Task: estimate the LAK result for tetragonal HfNb2N3 [I4/mmm, #139].
Answer: mean density of states in a window of roughly ±0.2 eV centred on EF 0.276 states/eV per atom